[r2SCAN+rVV10] In2Bi (P63/mmc): G = 11 GPa, E-modulus = 32 GPa
[r²SCAN] Mn3Ga2O8 (C2/m): G = 64 GPa, E-modulus = 165 GPa
[r2SCAN+rVV10] (100) TiNiSi-type LaPtSn surface (Pnma): specific surface energy = 1.28 J/m²
[HSE] Zn15Be16SnTe32 (I-4m2): formation energy = -0.50 eV/atom
[r²SCAN] Ag3Hf2F14 (P-1): mass per unit volume = 5.60 g/cm3, energy relative to the most stable decomposition products = 25 meV/atom, crystal binding energy relative to isolated atoms = 4.52 eV/atom
[r2SCAN+rVV10] Ba3Nb2O7 (I4/mmm): volume per atom = 15.0 Å^3/atom
[r²SCAN] InVO4 (P-1), (010) surface: specific surface energy = 0.64 J/m²
[r²SCAN] NbVSi4 (P2): G = 153 GPa, E-modulus = 358 GPa